First-principles data

Compound, Space group, Method, Energy offset between the first and second valence bands [eV]
PbInBr2Cl, Cmcm, r²SCAN+rVV10, 0.39
barium pentatitanate (BaTi5O11), "P21/c, no. 14", r2SCAN, 0.00
Li3YBr6, C2, r²SCAN+rVV10, 0.00
Ag2MgF4, Cmmm, r2SCAN, 0.02